First-principles data

InGaZnO4 (amorphous), Ga atom (neighbours O at 1.87, 1.89, 2.05 and 2.12 Å; H at 1.56 Å; nearest metal Zn at 2.89 Å; 1.56 Å from the defect) at an O vacancy holding one H (charge -1; as H on metal; the missing O was bonded to 1 In and 3 Ga; nearest metals Ga at 2.0 Å, Ga at 2.2 Å, Ga at 2.5 Å, In at 2.5 Å and In at 2.9 Å) by LAK ΔSCF on r2SCAN geometries (remark: not checked against measurements; a learned potential made the glass; metals trap two of the electrons, and in HSE06 such forms are almost never as stable as charge +1; without the cell's charged background, about 0.2 eV higher per unit of positive charge) → core-level Ga 2p binding-energy shift (relative to its element's mean in the defect-free film) -0.35 eV
β-Ga2O3 (space group C2/m), As on Ga's site, charge +2, on the Ga site with 4 O at 1.84 to 1.87 Å, atom: Ga with 4 O at 1.82 to 1.93 Å, 3.1 Å from the defect by PBEsol ΔSCF on r2SCAN geometries (remark: such values missed their lab check, which had only other elements) → core-level Ga 2p binding-energy shift (relative to the same site in the perfect crystal) 0.97 eV, core-level Ga 2p binding-energy shift (relative to the mean over Ga's sites in the perfect crystal) 1.04 eV